Calculations on the reaction Ru(EtCp)(dmpd)* + O* → Ru(EtCp)* + CH3C(CH2)CHC(CH3)CH2O* on Ru(0001) precovered with 5.0 O per nm² (1.59 nm² cell, dmpd: 2,4-dimethylpentadienyl) with harmonic transition-state theory on r²SCAN+rVV10//rev-vdW-DF2 (remark: the same calculation in rev-vdW-DF2 missed its lab check on clean surfaces' barriers; the path may rise further; only an estimate, as no saddle converged; may be too fast, as any rise to the separated fragments isn't counted) yield a log10 of the forward reaction rate per site in s⁻¹ at unit coverages and 200 °C of -19.9, a log10 of the forward reaction rate per site in s⁻¹ at unit coverages and 300 °C of -14.1 and a log10 of the forward reaction rate per site in s⁻¹ at unit coverages and 400 °C of -10.1.